Rb4CuAu3O8 (Cm) was studied in SCAN0 (remark: doubtful: it includes the strain energy of another functional's geometry), where its mixing energy relative to RbCuO2 and RbAuO2 in the Cmcm structure equals 5.571 meV atom⁻¹.